Q: What does transition-state theory on r2SCAN+rVV10 give for tetrakis(ethylmethylamido)hafnium adsorbed on a full inhibitor layer of butanethiol (bound by BuSH → C4H9* + S* + ½ H2; 2.7 per nm²), less one molecule per cell, on bare tungsten(110) (1.48 nm² supercell, gas pressure 10 Pa) (remark: not checked against measurements; with estimated vibrations)?
A: The log10 of the fractional coverage of physisorbed or chemisorbed intact molecules in equilibrium with the gas at 250 °C, not counting reactions is -5.3.

Q: What does RPBE-D3//r2SCAN+rVV10 give for N2O adsorbed on amorphous Si3N4 with 4.3 NH2 and 4.3 NH per nm² (0.86 intact molecules per nm²) (remark: not checked against measurements; one small patch, and a learned potential made the glass; the surface is metastable, as it has a lower form)?
A: The adsorption energy E_ads (negative = exothermic) is -0.34 eV.

Q: What does ωB97X-D3(BJ) give for the gas-phase reaction Mo(cyclo[CH2CHCHCHCHCHCH])(CO)2 + Si(OH)2(OSiH3)2 → MoH(cyclo[CH2CHCHCHCHCHCH])(OSi(OH)(OSiH3)2)(CO)2 (second reactant: a molecular model of a geminal silanol; surface modeled: silica)?
A: The q_Hirshfeld(Mo) in the product is 0.42 e.

Q: What does ωB97M-V//ωB97X-D3(BJ) give for gaseous Si(NMe2)(OEt) (name: (dimethylamido)(ethoxo)silicon)?
A: The Si 3s character of the orbital vacated on vertical ionization is 37 %, the Si 3p character of the orbital vacated on vertical ionization is 33 %, the O 2p character of the orbital vacated on vertical ionization is 15 %, the N 2p character of the orbital vacated on vertical ionization is 4 %, the C 2p character of the orbital vacated on vertical ionization is 4 % and the rms radius of the hole orbital for vertical ionization is 1.6 Å.

Task: estimate the GGA-PBEsol result for intergranular iridium vacancy transport in CsCl-type IrAl along the Σ3 (112)[1-10] symmetrical tilt boundary (remark: not checked against measurements).
Answer: migration energy along [1-10] 3.60 eV, migration energy along [11-1] 3.92 eV, migration barrier along the easiest direction, referenced to bulk -0.98 eV and migration barrier in the easiest direction minus the bulk's, plus the segregation energy -0.76 eV

Task: estimate the B2GP-PLYP-D3(BJ)//ωB97X-D3(BJ) result for gaseous B(CF3) (name: (trifluoromethyl)boron).
Answer: vertical ionization energy 10.28 eV and adiabatic ionization potential 10.06 eV

Q: What does RPBE//rev-vdW-DF2 give for MoONCl3* dissociation to MoOCl3* and N* on β-Mo2N(001) (Mo/N termination) (remark: the saddle has no imaginary mode on a rigid slab; the program warned about an electronic state)?
A: The intrinsic activation energy of the surface step, from the adsorbed reactant is 1.48 eV.

Task: estimate the transition-state theory on HSE06-D3(BJ)//r2SCAN+rVV10 result for the reaction Si3H8(g) → SiH(SiH3)2* + H* (dissociative adsorption) at two bonded surface atoms (bare Ge and bare Ge) on H-covered Ge(110) surface, apart from the reacting sites (1.36 nm² slab cell) (remark: r2SCAN+rVV10 missed its lab check on barriers).
Answer: log₁₀ of the rate of crossing the barrier from the gas, per free site, in s⁻¹, at p = 1 Torr and T = 300 °C 0.1, log₁₀ of the rate of crossing the barrier from the gas, per free site, in s⁻¹, at p = 1 Torr and T = 400 °C 0.2, log₁₀ of the rate of crossing the barrier from the gas, per free site, in s⁻¹, at p = 1 Torr and T = 500 °C 0.2, log k (base 10, s⁻¹) referenced to the adsorbed state, T = 300 °C 5.7, log k (base 10, s⁻¹) referenced to the adsorbed state, T = 400 °C 6.6 and log k (base 10, s⁻¹) referenced to the adsorbed state, T = 500 °C 7.3

Q: What does LAK ΔSCF on r2SCAN geometries give for a Ga atom (neighbours O at 1.78, 1.81, 1.87 and 1.92 Å; nearest metal Zn at 2.84 Å) in amorphous In-Ga-Zn-O (In:Ga:Zn = 1:3:6) (defect-free, melt-quenched sample 2) (remark: not checked against measurements; a learned potential made the glass)?
A: The Ga 2p core-level shift (CLS) from the mean Ga binding energy in the pristine film is 0.38 eV.

Task: estimate the r²SCAN result for a Ga atom (neighbours O at 1.84, 1.84 and 1.87 Å; H at 1.56 Å; nearest metal In at 2.99 Å; 1.56 Å from the defect) at interstitial H (charge -1; as H on metal; nearest metals Ga at 1.6 Å, Ga at 2.0 Å, Ga at 2.8 Å, Zn at 3.3 Å and In at 3.4 Å) in a-InGaZnO4 (low density, 4.75 g/cc) (remark: not checked against measurements; a learned potential made the glass; usually not the lowest form at this charge; without the cell's charged background, about 0.2 eV higher per unit of positive charge; with the core hole its sign may differ).
Answer: initial-state Ga 1s binding energy relative to the average for gallium in the defect-free film -0.16 eV and initial-state Ga 1s core-level binding energy shift relative to the same atom in the defect-free structure -0.35 eV

Q: What does r2SCAN+rVV10 give for the reaction O-H* + Mo(MeCp)(CO)2(NO) → O-Mo(CO)2(NO)* + MeCpH (Mo(MeCp)(CO)2(NO) = dicarbonyl(methylcyclopentadienyl)(nitrosyl)molybdenum) on methyl-terminated amorphous SiO2 with residual OH (2.8 Si-CH3 and 1.4 OH per nm²), a model of SiOCH (lateral cell area: 1.45 nm²) (remark: this method missed its lab check on barriers; one patch of a glass that a learned potential made; the slab may have a lower form)?
A: The reaction barrier from the adsorbed state is 1.32 eV and the ETS − E(separated reactants) is 0.49 eV.

Task: estimate the ωB97M-V/SMD//B3LYP-D4 result for the cleavage of the Ge–Si bond by aqueous OH⁻ in the GeH(GeH3)2-SiH3 cluster model of SiGe (3 additional explicit water molecules, 1 M etchant, direct pathway without adduct formation) (remark: this method missed its lab check; the change with temperature is unreliable; ωB97M-V's barriers for Ge and SiGe are far above those from measured etch rates).
Answer: maximum Gibbs energy rise from the reactants or any minimum to a later transition state at 80 °C 134.9 kJ mol⁻¹ and log10(k_Eyring/s⁻¹) per bond at 80 °C with 1 mol/L etchant -7.1

Task: estimate the GGA-PBEsol result for tetragonal Pt3Al in P4/mbm, tetragonal (after r2SCAN structural relaxation).
Answer: average Fermi velocity 3.99 ×10⁵ m/s

Task: estimate the HSE06 on r2SCAN geometries result for an O atom (bonded to 1 In and 2 Ga at 1.85 to 2.07 Å) (the higher in coupling of 2 such) in amorphous In-Ga-O with In:Ga = 1:2 (defect-free, melt-quenched sample 1) (remark: such values missed their lab check; a learned potential made the glass).
Answer: ¹⁷O quadrupolar coupling constant C_Q 6.74 MHz

Task: estimate the PBEsol on rescaled r2SCAN geometries result for a free-standing 0.79 nm diameter [110] nanowire of molybdenum (Mo) in Im-3m, cubic (14 atoms in one repeat length) (remark: this method missed its lab check on elements' work functions).
Answer: Φ 3.89 eV

Q: What does HSE give for an O vacancy (charge +1; the missing O was bonded to 4 In; nearest metals In at 1.9 Å, In at 2.1 Å, In at 2.5 Å, Zn at 2.9 Å and In at 2.9 Å) in amorphous In-Zn-O with In:Zn = 1:2 (remark: not checked against measurements; a learned potential made the glass; it may ionize in a larger cell)?
A: The energy above the average of the two neighbouring charge states (positive values indicate a form that is never stable) is 0.25 eV.

Q: What does HSE06 ΔSCF on r2SCAN+rVV10 geometries give for an N atom (in C2H6N; bonded to 2 C, and to Si of the surface) of reacted Ta(NMe2)5 (split into C6H18N3Ta (on Si) and 2 × C2H6N (on Si)) on Si(100)-p(2×2) (clean, buckled dimers) (adsorbate coverage of 0.85 per nm²) (remark: not checked against measurements; other products may be lower)?
A: The core-level N 1s binding-energy shift (relative to N bonded to 2 C and Ta in gaseous Ta(NMe2)5, the mean over its unlike such atoms) is 0.49 eV.

Q: What does PBE0-D3(BJ) on r2SCAN+rVV10 geometries give for the reaction Hf-O + H2 → Hf-H + H-O of one molecule with one Hf-O bond in amorphous HfSiO4 network (attack on the Hf of one HfO7 unit, at a 1.94 Å bond selected for a low-lying TS and product, leaving O shared by 2 Hf at an angle of 122°) (remark: a learned potential made the glass; the attacked bond doesn't fully break)?
A: The computed gamma-point energy gap of the simulation cell at the TS geometry is 6.90 eV and the computed Γ-point band gap of the product supercell is 6.66 eV.

Q: What does LAK ΔSCF on r2SCAN geometries give for an In atom (neighbours O at 2.09, 2.14, 2.14, 2.18, 2.34 and 2.48 Å; nearest metal Zn at 2.98 Å) in amorphous In-Zn-O with In:Zn = 1:1 (defect-free, melt-quenched sample 2) (remark: not checked against measurements; a learned potential made the glass)?
A: The In 3d core-level shift (CLS) from the mean In binding energy in the pristine film is -0.23 eV.

Task: estimate the r²SCAN result for InGaZnO4 (R3m) with [Sn_In] = 7.7×10²⁰ cm⁻³ (6.25% of all In sites) (Ga/Zn layer-ordered crystal, periodic neutral dopants, pristine r2SCAN cell, no SOC) (remark: not checked against measurements).
Answer: Fermi level relative to the conduction band minimum of the undoped host at the same electron concentration with a jellium background 1.003 eV

Q: What does r2SCAN ΔSCF give for an In atom (neighbours O at 2.08, 2.09, 2.12, 2.20 and 2.46 Å; nearest metal In at 3.26 Å; 3.09 Å from the defect) at interstitial H (charge +1; as a hydroxyl; nearest metals In at 2.9 Å, In at 2.9 Å, In at 2.9 Å, In at 3.1 Å and In at 3.1 Å) in amorphous form of In2O3 (remark: not checked against measurements; a learned potential made the glass; without the cell's charged background, about 0.2 eV higher per unit of positive charge)?
A: The In 3d core-level shift (CLS) from the mean In binding energy in the pristine film is 0.28 eV.

Task: estimate the ωB97M-V//ωB97X-D3(BJ) result for the gas-phase dissociation Ir(iPr-amd)(CO)2⁻ → Ir(CO)2⁻ + iPr-amd (iPr-amd: N,N'-diisopropylacetamidinato) (remark: not checked against measurements).
Answer: reaction energy for dissociation at 0 K 2.84 eV

Q: What does ωB97M-V//ωB97X-D3(BJ) give for MoO2I2 + SiH2Cl2 → MoO(SiH2ClO)ClI2 (addition, gas phase)?
A: The κ_Eckart (highest TS, 100 °C) is 1, the κ_Eckart (highest TS, 200 °C) is 1, the κ_Eckart (highest TS, 300 °C) is 1 and the κ_Eckart (highest TS, 400 °C) is 1.

Q: What does PBEsol on rescaled r2SCAN geometries give for the Ru-O pair (Ru on Al's site and interstitial O) in Al in Fm-3m (108-site supercell, 3.37 Å apart, sharing 2 host neighbours, O beside 4 Al) (remark: not checked against measurements; takes r2SCAN's k-mesh correction, which is too large for this functional; may not be converged with the k-mesh)?
A: The binding energy (positive for attraction) is 0.074 eV.

Q: What does HSE06 (partly with r2SCAN force constants) + T-matrix and Boltzmann transport give for interstitial aluminum in zinc-blende gallium arsenide in F-43m, cubic (charge state +3, free-carrier scattering neglected, defect concentration 1 × 10²⁰ cm⁻³) (remark: the same calculation in r2SCAN missed its lab check on dopants that give free carriers; the defect's scattering is probably a little low)?
A: The κph at T = 200 K is 39.1 W m-1 K-1, the κph at T = 400 K is 21.5 W m-1 K-1 and the κph at T = 600 K is 15.1 W m-1 K-1.

Q: What does B2GP-PLYP-D3(BJ)//ωB97X-D3(BJ) give for the gas-phase ion-pair formation e⁻ + MoO2Cl(NH2) → MoO2Cl⁻ + NH2⁺ + e⁻ (remark: not checked against measurements; a ground state's spin is unsure)?
A: The thermochemical onset at 0 K is 12.83 eV.

Q: What does GGA-PBEsol give for planar-constrained hexagonal h-GaN with 8.33% of the cations replaced by Er (σ = 0, single SQS configuration, Ga44Er4N48) (remark: not checked against measurements)?
A: The a-axis lattice parameter is 3.367 Å and the cell length c is 4.706 Å.

Q: What does transition-state theory on rev-vdW-DF2//r2SCAN+rVV10 give for the reaction Ru(dmbd)(CO)3 → C9H9O3Ru* + H* (by C-H scission; Ru(dmbd)(CO)3 = tricarbonyl(2,3-dimethylbutadiene)ruthenium) on bare Ru(0001) (1.01 nm² cell, gas at 10 Pa) (remark: this method missed its lab check on sticking probabilities; other bonds change too; with estimated vibrations)?
A: The log10 of the net turnover frequency in s⁻¹ at 150 °C, neglecting competing reactions is 4.2, the log10 of the net turnover frequency in s⁻¹ at 250 °C, neglecting competing reactions is 4.1, the log10 of the net turnover frequency in s⁻¹ at 350 °C, neglecting competing reactions is 4.1 and the log10 of the net turnover frequency in s⁻¹ at 450 °C, neglecting competing reactions is 4.1.

Task: estimate the r2SCAN+rVV10 result for Ti on an inner site of S in free-standing monolayer TiS3 (remark: depends on the cell's size; the same atoms are lower as another defect; not checked against measurements).
Answer: formation energy when neutral (from hcp Ti and α-S) 1.63 eV, formation energy of the neutral defect under Ti-rich conditions 0.14 eV and formation energy of the neutral defect under S-rich conditions 6.10 eV

Q: What does r2SCAN+rVV10 give for a Pca2_1 HfO2 (001) slab in vacuum (6 cation layers) (polar axis c, each side gains 4 H2O for every 26 Å² cell, face names follow the film's polarization when cut) (remark: not checked against measurements; the film left that phase as it relaxed, and what it became depends on the search)?
A: The cation sublattice layer spacing L1–L2 (L1 at the positive face of the polarization P) is 2.771 Å, the cation sublattice layer spacing L2–L3 (L1 at the positive face of the polarization P) is 2.328 Å, the cation sublattice layer spacing L3–L4 (L1 at the positive face of the polarization P) is 2.808 Å, the cation sublattice layer spacing L4–L5 (L1 at the positive face of the polarization P) is 2.328 Å and the cation sublattice layer spacing L5–L6 (L1 at the positive face of the polarization P) is 2.768 Å.

Q: What does PBE0-D3(BJ) give for the gas-phase reaction RuCp2 + H2 → RuCpH + CpH (remark: not checked against measurements)?
A: The heat of reaction at 298 K (ΔH, negative if exothermic) is 357.8 kJ mol⁻¹ and the entropy of reaction, ΔS_rxn (T = 298 K, P = 1 bar) is 100 J/(mol K).

Q: What does a collision-limit estimate on r2SCAN-D4//PBE0-D3(BJ) with Lindemann falloff give for the gas-phase reaction Al(C2H5)2Cp → Al(C2H5)2 + Cp (remark: not checked against measurements)?
A: The log₁₀ kub (s⁻¹), upper bound at T = 300 °C and p(N2) = 100 Pa is -9.2.